Calculations on lithium zinc sulfide (Li2ZnS2) (P3m1) with r2SCAN+rVV10 yield a low-frequency dielectric constant of 11.7.
With r2SCAN+U, with HSE06's ε∞, we obtain for zinc manganese tantalum oxide (Zn2MnTa2O8) (C2/c) a low-frequency dielectric constant of 17.7.
With r2SCAN+U, with PBEsol+U's ε∞, we obtain for spiroffite-type Co2Te3O8 a low-frequency dielectric constant of 15.8.
With DFT-HSE06, we obtain for Hf1 Na3 O12 Si3 Ta1 (Cc) a low-frequency dielectric constant of 10.6.
Calculations on strontium chromium nitride (Sr5Cr2N7) (P-1) with DFT-r2SCAN yield a low-frequency dielectric constant of 15.2.
Calculations on zinc scandium oxide (Zn2Sc2O5) (R3m) with DFT-HSE06 yield a low-frequency dielectric constant of 14.8.
With r2SCAN+U, with PBEsol+U's ε∞, we obtain for potassium calcium vanadium fluoride (KCaV2F9) (C2221) a low-frequency dielectric constant of 9.0.
With DFT-r2SCAN, we obtain for zinc-blende ZnSe (F-43m) a low-frequency dielectric constant of 9.5. When it is measured, the static permittivity is 9.1 (unclamped).
Calculations on Mg3MnTe4 (I-42m) with r2SCAN, with HSE06's ε∞ yield a low-frequency dielectric constant of 7.5.
With DFT-r2SCAN, we obtain for calcium magnesium fluoride (CaMgF4) (C2/c) a low-frequency dielectric constant of 7.0.
Calculations on copper tantalum selenide (Cu3TaSe4) (I-42m) with r2SCAN+rVV10 yield a low-frequency dielectric constant of 15.0.
Calculations on strontium lutetium oxide (SrLu2O4) (Pnma) with DFT-r2SCAN yield a low-frequency dielectric constant of 17.5.
Calculations on barium cadmium oxide (BaCdO2) (Pnma) with DFT-r2SCAN yield a low-frequency dielectric constant of 17.4.
With HSEsol, we obtain for sodium samarium sulfide (NaSmS2) (R-3m) a low-frequency dielectric constant of 13.2.
With DFT-HSE06, we obtain for In1 Mg1 Na4 O12 P3 (R3c) a low-frequency dielectric constant of 9.1.
With r2SCAN+U, with HSE06's ε∞, we obtain for Co3 Ge6 Li3 O16 (P21) a low-frequency dielectric constant of 10.9.
With r2SCANh, we obtain for scheelite-type strontium molybdate (I41/a) a low-frequency dielectric constant of 9.1. Measurements on it find a static permittivity of 9.49 (ceramic, microwave frequency).
Calculations on hafnium oxysulfide (HfOS) (P213) with r2SCANh yield a low-frequency dielectric constant of 14.9.
With r2SCAN+rVV10, we obtain for Cd1 Cu2 Ge1 S2 Se2 (C2) a low-frequency dielectric constant of 12.3.
With r2SCANh, we obtain for K2PbO3 (Cmc21) a low-frequency dielectric constant of 8.3.
With r2SCANh, we obtain for alpha-strontium metatantalate a low-frequency dielectric constant of 45.1. When SrTa2O6 (phase not stated) is measured, the static permittivity is 110.
Calculations on CaAlSiO4F (C2/c) with r2SCANh yield a low-frequency dielectric constant of 8.8.
With DFT-r2SCAN, we obtain for bismuth zinc oxide (Bi4ZnO9) (P2/c) a low-frequency dielectric constant of 22.4.
Calculations on barium indium oxide (Ba3In2O6) (I4/mmm) with r2SCANh yield a low-frequency dielectric constant of 21.2.
With DFT-r2SCAN, we obtain for magnesium hafnate (MgHfO3) (R3c) a low-frequency dielectric constant of 16.2.
Calculations on Rb3PtO4 (I4/mmm) with r2SCAN, with HSE06's ε∞ yield a low-frequency dielectric constant of 9.2.
Calculations on Li4Mn3Fe3Sb2O16 (P1) with r2SCAN+U, with HSE06's ε∞ yield a low-frequency dielectric constant of 12.2.
Calculations on La3Ga5SiO14 (P3) with r2SCANh yield a low-frequency dielectric constant of 24.5. As measured, La3Ga5SiO14 (langasite, P321) has a static permittivity of 19.62 (single crystal, along a).
Calculations on S3 Se3 Zr2 (Pm) with r2SCAN+rVV10 yield a low-frequency dielectric constant of 10.9.
Calculations on ilmenite-type manganese metagermanate (R-3) with r2SCAN+U, with HSE06's ε∞ yield a low-frequency dielectric constant of 12.8.
With r2SCAN+rVV10, we obtain for yttrium indium selenide (YInSe3) (Pnma) a low-frequency dielectric constant of 23.8.
With r2SCAN+U, with HSE06's ε∞, we obtain for As2 Co1 O6 (P-31m) a low-frequency dielectric constant of 10.3.